compound & space group & system & functional & remark & result \\
\hline
ordered chalcopyrite P₂SnZn & - & Gd incorporated on the Zn sublattice, in the growth that favours it most & r²SCAN with HSE06 band edges & - & E_form (EF at midgap) 2.21 eV \\
AgInSeS & Cc & Mn on In's site, in the growth that favours it most & r²SCAN+rVV10 with HSE06 band edges & further charges may be stable & charge-state -1 formation energy (EF at the VB maximum) 1.32 eV \\
4H-Ge & - & electron carriers & HSE06 with spin–orbit coupling & - & absolute Seebeck coefficient S(T = 900 K) at doping level N = 1e+18 cm⁻³ -387 uV/K; absolute Seebeck coefficient S(T = 900 K) at doping level N = 1e+19 cm⁻³ -396 uV/K; absolute Seebeck coefficient S(T = 900 K) at doping level N = 1e+20 cm⁻³ -242 uV/K; absolute Seebeck coefficient S(T = 900 K) at doping level N = 1e+21 cm⁻³ -106 uV/K \\
trigonal AgP₂S₆Y & P3̄1c & p-type carriers & HSE06 with spin–orbit coupling & - & peak relaxation-time-normalized power factor at 600 K 23 ×10¹⁰ W/(m K² s) \\
tetragonal AsCuGa₂Te₂ & I4̄m2 & vacancy on the Te sublattice & HSE & - & ε(0/2-) − Ev 0.63 eV; Ec − ε(0/2-) 0.31 eV \\
monoclinic Au₂Pd₈Sn & C2/m & 197Au Mössbauer resonance & r²SCAN & - & QS(Au) 0.10 mm/s; EFG tensor eigenvalue Vzz for Au 0.86 ×10²¹ V/m²; EFG asymmetry (Au) 0.85 \\
orthorhombic AuLiSe & Fddd & 197Au Mössbauer resonance & r²SCAN & - & QS(Au) -4.71 mm/s; EFG tensor eigenvalue Vzz for Au -44.1 ×10²¹ V/m²; EFG asymmetry (Au) 0.20 \\
rhombohedral As₂CdK₄ & R3̄m & - & r²SCAN+rVV10 and r²SCAN & - & polaron-renormalized hole effective mass 6.1 m_e \\